Compound & Symmetry & Theory & Remark & Formation energy from the elements [eV per atom] \\
\hline
Ag3Cu & P4/nmm & r2SCAN+SOC & doubtful: it includes the strain energy of another functional's geometry & 0.04 \\
W$_5$Nb$_3$Ta & Imm2 & GGA-PBEsol & - & -0.06 \\
Pb$_5$SnSeTe$_3$S$_2$ & Pm & PET-OMat-S (machine-learned potential) & - & -0.43 \\
Ag2TeSeS & Cm, no. 8 & HSE & doubtful: it includes the strain energy of another functional's geometry & 0.00 \\
Ga$_5$NAs$_4$ & Imm2 & GGA-PBEsol & - & -0.24 \\
Ru$_2$Ta & Fd-3m & OFR2 & doubtful: it includes the strain energy of another functional's geometry & -0.03 \\
ZnMg$_3$Cd$_4$O$_8$ & P1 & r²SCAN & - & -1.87 \\
Ta$_3$Sr$_4$LiO$_{12}$ & Im-3m & MACE-MPA-0 (machine-learned potential) & - & -3.07 \\
Fe$_4$Te$_3$SeS$_4$ & Cm & r²SCAN & - & -0.17 \\
V$_2$Mg$_2$SrO$_8$ & R3m & GGA-PBEsol & - & -2.56 \\
Ti4Pd4Au3 & I4/mmm & r2SCAN+SOC & doubtful: it includes the strain energy of another functional's geometry & -0.62 \\
BiCaBS$_4$ & C2/m & PET-OMat-S+D3(BJ) (machine-learned potential) & - & -0.97 \\